BeMnSiO4 in Pc was studied in r2SCAN+U, where its atomic volume equals 11.1 Å^3/atom.

orthorhombic Rb<sub>2</sub>O<sub>2</sub> (rubidium oxide) in Immm, orthorhombic was studied in r2SCAN meta-GGA, where its theoretical E<sub>g</sub> (direct) equals 2.35 eV.

MnBr2 in Pn-3m was studied in r2SCAN+U+rVV10, where its maximum atomic magnetic moment μ<sub>max</sub> equals 4.39 Bohr magnetons, its saturation magnetization equals 0.00 T and its ferromagnetic stabilization energy relative to the lowest competing magnetic order equals -34 meV per magnetic atom. Experiment gives MnBr2 (CdI2 type, P-3m1) an ordered moment of 5 μB (for Mn).

Within r2SCAN+rVV10, RaIBr in P-62m is found to have an atomic volume of 39.2 Å^3/atom.

Within DFT (PBE), rhombohedral Sr<sub>3</sub>Nb<sub>2</sub>O<sub>8</sub> (strontium niobium oxide) in R-3m, rhombohedral is found to have an atomic volume of 16.2 Å^3/atom.

Within r2SCAN+U, Fe8O9 in R-3 is found to have an atomic volume of 10.7 Å^3/atom.

rhombohedral CoFeF<sub>6</sub> (cobalt iron fluoride) in R-3, rhombohedral was studied in HSE06 hybrid DFT, where its theoretical band gap E<sub>g</sub> equals 4.09 eV.

hexagonal KNbS<sub>2</sub> (potassium niobium sulfide) in P-6m2, hexagonal was studied in r2SCAN meta-GGA, where its enthalpy of formation equals -1.39 eV per atom.

Within r2SCAN+rVV10, triclinic Cl<sub>4</sub>Cs<sub>4</sub>SeSn in P-1, triclinic is found to have a theoretical density of 4.26 g/cm3 and an atomisation energy per atom of 3.36 eV per atom.

rhombohedral TlAg<sub>3</sub>S<sub>2</sub> (thallium silver sulfide) in R-3m, rhombohedral was studied in HSE06 hybrid DFT, where its theoretical band gap E<sub>g</sub> equals 1.35 eV.

rhombohedral BKO<sub>2</sub> in R32, rhombohedral was studied in HSE06 hybrid DFT, where its theoretical E<sub>g</sub> (direct) equals 5.51 eV and its theoretical density equals 2.11 g/cm3. Measurements on BKO2 (R-3c) find a density of 2.3 g/cm³ (298 K).

orthorhombic Re<sub>2</sub>BeB<sub>2</sub> (rhenium beryllium boride) in Cmmm, orthorhombic was studied in r2SCAN meta-GGA, where its atomic volume equals 9.6 Å^3/atom.

RbTcClF4 in Ima2 was studied in r2SCAN meta-GGA, where its enthalpy of formation equals -2.42 eV per atom.

Within r2SCAN meta-GGA, orthorhombic Ti-Ag-Au compound Ti<sub>2</sub>AgAu in Pmm2, orthorhombic (ISPIN = 1) is found to have an enthalpy of formation of -0.13 eV per atom.

tetragonal Li<sub>2</sub>O<sub>5</sub>SiV in P4/nmm, tetragonal was studied in DFT (PBE), where its theoretical density equals 3.02 g/cm3, its E<sub>compound</sub> − E<sub>competing</sub> phases equals 118 meV atom⁻¹ and its atomisation energy per atom equals 5.58 eV per atom.

Within r2SCAN+D4, PH4Br in P4/nmm is found to have a net spin moment of 0.00 Bohr magnetons per atom.